When AcMnO3 [Pm-3m] is calculated with r2SCAN+rVV10, the modulus of elasticity in shear is 101 GPa and the Young modulus is 257 GPa.

When a neutral O vacancy in LaVO3 [Pnma] (O-rich) is calculated with DFT-r2SCAN, the formation energy E$_f$ is 5.99 eV.

When the Cl interstitial (Cl$_{\mathrm{i}}$) in MnP-type IrSi is calculated with DFT-r2SCAN (remark: with the framework broken), the binding energy of a single interstitial Cl atom is -3.74 eV.

When monoclinic Zn$_2$Si$_2$As$_3$P [C2] is calculated with the study of doping limits (r2SCAN, against HSE06's band edges), the E$_{CBM}$ − E$_{pin}$ for n-type doping is 0.32 eV, the E$_{pin}$(p-type) − E$_{VBM}$ is -0.28 eV and the doping limit (lesser of n-type and p-type) is -0.28 eV.